1. Ru(10-10) slab with a single Co-for-Ru substitution at 0.7 Å depth: rev-vdW-DF2 z(Co) − z(top atoms of clean surface) -0.75 Å, off-centre displacement of the cobalt atom 0.06 Å, Co–Ru NN distance 2.58 Å, net Bader charge of Co 0.10 e, maximum host-atom displacement Δr_max 0.03 Å